Calculations on PdAsS [P213] (r2SCAN structure) with PBEsol + Boltzmann transport with a constant relaxation time (remark: the same calculation in r2SCAN missed its lab check on Hall coefficients for a constant mean free path; the mean Hall coefficient's sign depends on the scattering that is assumed) yield an ordinary RH at 295 K (low-field limit, negative if electron-like) of -3.42 ×10⁻¹⁰ m³/C.

With r2SCAN + SOC + Boltzmann transport with a constant mean free path, we obtain for NiAsSe [P2_13] (relaxed using the r2SCAN functional) (remark: the same calculation in r2SCAN missed its lab check; the mean Hall coefficient's sign depends on the scattering that is assumed) an ordinary RH at 295 K (low-field limit, negative if electron-like) of 0.942 ×10⁻¹⁰ m³/C.

Calculations on Ba2Pd [Pnma] (r2SCAN-relaxed structure, b < a < c) with PBEsol + Boltzmann transport with a constant relaxation time (remark: the same calculation in r2SCAN missed its lab check on Hall coefficients for a constant mean free path; so anisotropic that a polycrystal's value can lie far from the mean) yield a weak-field ordinary Hall coefficient at 295 K with the magnetic field along the a axis of 34.9 ×10⁻¹⁰ m³/C, a low-field ordinary Hall constant at 295 K for a field applied along the b direction (positive if hole-like) of 12.1 ×10⁻¹⁰ m³/C, a normal Hall coefficient at 295 K in a weak magnetic field parallel to c (negative for n-type conduction) of 11.9 ×10⁻¹⁰ m³/C and a direction-averaged initial slope dρ_H/dB of the ordinary Hall resistivity at 295 K (negative if electron-like) of 19.6 ×10⁻¹⁰ m³/C.

With LAK + Boltzmann transport with a constant mean free path, we obtain for YCu4In [F-43m] (relaxed using the r2SCAN functional) (remark: the same calculation in r2SCAN missed its lab check; its Fermi surface is small, so slight doping could change this greatly) an ordinary RH at 295 K (low-field limit, negative if electron-like) of -70.0 ×10⁻¹⁰ m³/C.

With HSE06 + Boltzmann transport with a constant mean free path, we obtain for Mo3Re2C [P4132] (r2SCAN structure) (remark: the same calculation in r2SCAN missed its lab check) an ordinary RH at 295 K (low-field limit, negative if electron-like) of -0.925 ×10⁻¹⁰ m³/C.

Calculations on Pd5CdSe [P4/mmm] (relaxed using the r2SCAN functional) with LAK + Boltzmann transport with a constant relaxation time (remark: the same calculation in r2SCAN missed its lab check on Hall coefficients for a constant mean free path; a component's sign depends on the scattering that is assumed) yield a weak-field ordinary Hall coefficient at 295 K with the magnetic field along the a axis of 4.23 ×10⁻¹⁰ m³/C, a normal Hall coefficient at 295 K in a weak magnetic field parallel to c (negative for n-type conduction) of 1.47 ×10⁻¹⁰ m³/C and a direction-averaged initial slope dρ_H/dB of the ordinary Hall resistivity at 295 K (negative if electron-like) of 3.31 ×10⁻¹⁰ m³/C.

Calculations on NaAuGe [Imm2] (relaxed using the r2SCAN functional, a the shortest axis and c the longest) with PBEsol + Boltzmann transport with a constant mean free path (remark: the same calculation in r2SCAN missed its lab check; so anisotropic that a polycrystal's value can lie far from the mean) yield a weak-field ordinary Hall coefficient at 295 K with the magnetic field along the a axis of 1.59 ×10⁻¹⁰ m³/C, a low-field ordinary Hall constant at 295 K for a field applied along the b direction (positive if hole-like) of 2.00 ×10⁻¹⁰ m³/C, a normal Hall coefficient at 295 K in a weak magnetic field parallel to c (negative for n-type conduction) of 4.48 ×10⁻¹⁰ m³/C and a direction-averaged initial slope dρ_H/dB of the ordinary Hall resistivity at 295 K (negative if electron-like) of 2.69 ×10⁻¹⁰ m³/C.

With r2SCAN + Boltzmann transport with electron-phonon scattering, we obtain for PtTe [R-3m] (remark: this method missed its lab check on Hall coefficients for a constant mean free path; without dispersion, so weakly bound layers or chains may lie too far apart) a weak-field ordinary Hall coefficient at 295 K with the magnetic field along the a axis of 1.96 ×10⁻¹⁰ m³/C, a normal Hall coefficient at 295 K in a weak magnetic field parallel to c (negative for n-type conduction) of 2.46 ×10⁻¹⁰ m³/C, a direction-averaged initial slope dρ_H/dB of the ordinary Hall resistivity at 295 K (negative if electron-like) of 2.13 ×10⁻¹⁰ m³/C and a lattice-scattering-limited Hall mobility at 295 K based on averages over directions of 16 cm²/Vs.

Calculations on YPt2B [P6_222] (relaxed using the r2SCAN functional) with HSE06 + Boltzmann transport with a constant mean free path (remark: the same calculation in r2SCAN missed its lab check; the mean Hall coefficient's sign depends on the scattering that is assumed) yield a weak-field ordinary Hall coefficient at 295 K with the magnetic field along the a axis of 20.5 ×10⁻¹⁰ m³/C, a normal Hall coefficient at 295 K in a weak magnetic field parallel to c (negative for n-type conduction) of 10.9 ×10⁻¹⁰ m³/C and a direction-averaged initial slope dρ_H/dB of the ordinary Hall resistivity at 295 K (negative if electron-like) of 17.3 ×10⁻¹⁰ m³/C.

Calculations on Y2Ni2Ga [Immm] (r2SCAN structure, axes a < b < c) with LAK + Boltzmann transport with a constant relaxation time (remark: the same calculation in r2SCAN missed its lab check on Hall coefficients for a constant mean free path; a component's sign depends on the scattering that is assumed; so anisotropic that a polycrystal's value can lie far from the mean) yield a weak-field ordinary Hall coefficient at 295 K with the magnetic field along the a axis of -1.48 ×10⁻¹⁰ m³/C, a low-field ordinary Hall constant at 295 K for a field applied along the b direction (positive if hole-like) of 3.71 ×10⁻¹⁰ m³/C, a normal Hall coefficient at 295 K in a weak magnetic field parallel to c (negative for n-type conduction) of 3.78 ×10⁻¹⁰ m³/C and a direction-averaged initial slope dρ_H/dB of the ordinary Hall resistivity at 295 K (negative if electron-like) of 2.00 ×10⁻¹⁰ m³/C.

Calculations on AuGa [Pnma] (r2SCAN-relaxed structure, b < a < c) with LAK + Boltzmann transport with a constant relaxation time (remark: the same calculation in r2SCAN missed its lab check on Hall coefficients for a constant mean free path; so anisotropic that a polycrystal's value can lie far from the mean) yield a weak-field ordinary Hall coefficient at 295 K with the magnetic field along the a axis of 0.294 ×10⁻¹⁰ m³/C, a low-field ordinary Hall constant at 295 K for a field applied along the b direction (positive if hole-like) of -0.899 ×10⁻¹⁰ m³/C, a normal Hall coefficient at 295 K in a weak magnetic field parallel to c (negative for n-type conduction) of -0.215 ×10⁻¹⁰ m³/C and a direction-averaged initial slope dρ_H/dB of the ordinary Hall resistivity at 295 K (negative if electron-like) of -0.274 ×10⁻¹⁰ m³/C.

With LAK + Boltzmann transport with a constant mean free path, we obtain for YNiAl3 [Pnma] (r2SCAN-relaxed structure, b < a < c) (remark: the same calculation in r2SCAN missed its lab check; a component's sign depends on the scattering that is assumed; so anisotropic that a polycrystal's value can lie far from the mean) a weak-field ordinary Hall coefficient at 295 K with the magnetic field along the a axis of 2.37 ×10⁻¹⁰ m³/C, a low-field ordinary Hall constant at 295 K for a field applied along the b direction (positive if hole-like) of 7.43 ×10⁻¹⁰ m³/C, a normal Hall coefficient at 295 K in a weak magnetic field parallel to c (negative for n-type conduction) of -0.488 ×10⁻¹⁰ m³/C and a direction-averaged initial slope dρ_H/dB of the ordinary Hall resistivity at 295 K (negative if electron-like) of 3.10 ×10⁻¹⁰ m³/C.

Calculations on Lu3Ni2Ge3 [Cmcm] (relaxed using the r2SCAN functional, a the shortest axis and c the longest) with LAK + Boltzmann transport with a constant mean free path (remark: the same calculation in r2SCAN missed its lab check; so anisotropic that a polycrystal's value can lie far from the mean) yield a weak-field ordinary Hall coefficient at 295 K with the magnetic field along the a axis of -2.55 ×10⁻¹⁰ m³/C, a low-field ordinary Hall constant at 295 K for a field applied along the b direction (positive if hole-like) of 8.80 ×10⁻¹⁰ m³/C, a normal Hall coefficient at 295 K in a weak magnetic field parallel to c (negative for n-type conduction) of 9.46 ×10⁻¹⁰ m³/C and a direction-averaged initial slope dρ_H/dB of the ordinary Hall resistivity at 295 K (negative if electron-like) of 5.24 ×10⁻¹⁰ m³/C.

Calculations on Ir2ZnB2 [I4/mmm] (relaxed using the r2SCAN functional) with LAK + Boltzmann transport with a constant mean free path (remark: the same calculation in r2SCAN missed its lab check; so anisotropic that a polycrystal's value can lie far from the mean) yield a weak-field ordinary Hall coefficient at 295 K with the magnetic field along the a axis of 22.3 ×10⁻¹⁰ m³/C, a normal Hall coefficient at 295 K in a weak magnetic field parallel to c (negative for n-type conduction) of -6.37 ×10⁻¹⁰ m³/C and a direction-averaged initial slope dρ_H/dB of the ordinary Hall resistivity at 295 K (negative if electron-like) of 12.8 ×10⁻¹⁰ m³/C.

Calculations on Li2In [Cmcm] (relaxed using the r2SCAN functional, c the shortest axis and b the longest) with HSE06 + Boltzmann transport with a constant mean free path (remark: the same calculation in r2SCAN missed its lab check) yield a weak-field ordinary Hall coefficient at 295 K with the magnetic field along the a axis of 3.34 ×10⁻¹⁰ m³/C, a low-field ordinary Hall constant at 295 K for a field applied along the b direction (positive if hole-like) of 2.06 ×10⁻¹⁰ m³/C, a normal Hall coefficient at 295 K in a weak magnetic field parallel to c (negative for n-type conduction) of 2.44 ×10⁻¹⁰ m³/C and a direction-averaged initial slope dρ_H/dB of the ordinary Hall resistivity at 295 K (negative if electron-like) of 2.61 ×10⁻¹⁰ m³/C.

With r2SCAN + Boltzmann transport with a constant mean free path, we obtain for Cu2Cd Laves phase [P63/mmc] (r2SCAN structure) (remark: this method missed its lab check; the bands' parts of the mean Hall coefficient nearly cancel, so unequal scattering could change even its sign) a weak-field ordinary Hall coefficient at 295 K with the magnetic field along the a axis of -0.590 ×10⁻¹⁰ m³/C, a normal Hall coefficient at 295 K in a weak magnetic field parallel to c (negative for n-type conduction) of -0.767 ×10⁻¹⁰ m³/C and a direction-averaged initial slope dρ_H/dB of the ordinary Hall resistivity at 295 K (negative if electron-like) of -0.649 ×10⁻¹⁰ m³/C.